With PBE, we obtain for PtNiTe₂ (P3̄m1) (+1.5% strain along the [11̄00] axis, no transverse cell relaxation) a calculated band gap of 0.00 eV.